DFT results

formula, space group, system, functional, remark, magnetic moment per atom [μB per atom]
NiMg4O5, C2/m, "(100) surface plane, t_film = 4.3 Å", HSE06, doubtful, 0.15